Calculated properties

Ge6SSe4Te (space group P3m1) / PBEsol / formation energy -0.21 eV/atom
Ta<sub>4</sub>Ni (space group No. 87) / r²SCAN / bulk modulus 204 GPa
WRu<sub>2</sub>Ni<sub>3</sub>Al<sub>4</sub> (space group No. 99), +1% uniaxial strain along [110] / r²SCAN / volume 12.8 Å³/atom
ScTiPt (space group No. 189) / PET-OMat-S (machine-learned potential) (remark: without LO-TO splitting) / highest zone-center phonon frequency 293 cm-1
CsNaO<sub>8</sub>BrCl (space group No. 160) / HSE06 / density 3.268 g/cm³ / mean distance to the nearest neighbour 1.740 Å / lattice constant a 5.766 Å / lattice constant c 21.14 Å / mean distance from the Na site to its 6 nearest neighbours 2.567 Å
Zr<sub>2</sub>SnS<sub>6</sub> (space group No. 164), -2.4% biaxial strain in the (0001) plane / PET-MAD-S 1.6+D3(BJ) (machine-learned potential) / energy relative to the unstrained cell 13.51 meV/atom / mean in-plane stress, positive in tension -4.054 GPa
Mg3W2N6 (space group I4/mmm) / vdW-DF-cx / density of states within about 0.4 eV of the Fermi level 0.079 states/eV per atom
Zn<sub>6</sub>InO<sub>8</sub> (space group No. 225) / MACE-MPA-0 (machine-learned potential) / bulk modulus 101 GPa
Hf<sub>6</sub>Sb<sub>2</sub>As (space group No. 189) / optB88-vdW / computed band gap 0.00 eV
Fe3InSn2 (space group P6/mmm), at 12 GPa / PBEsol / density of states within about 0.4 eV of the Fermi level 0.573 states/eV per atom / largest spin moment on one atom 1.706 μB
FeIr<sub>2</sub> (space group No. 12), spins 120° spiral / PBEsol / mean distance to the nearest neighbour 2.581 Å
BaZrO3 (space group R-3), on the lattice of SrZrO3 / r²SCAN / bulk modulus 131 GPa